Calculated properties

compound; case; method; remark; binding energy, positive = bound, referenced to 2 separate H interstitial atoms 5.8 Å into the amorphous InGaZn₄O₇, at EF = E_mid(a-InGaZn₄O₇) [eV]
defect complex V_O + 2 H near the heterointerface of an amorphous HfO₂ film on amorphous InGaZn₄O₇; at a depth of 1.8 Å in amorphous InGaZn₄O₇ from interface 1; HSE06; "one site in one model; a lower structure may be missing; the passivant doesn't stay bonded at the defect; binding against interstitial H probably comes from the glass's unlike sites, not an attraction; not checked against measurements"; 0.84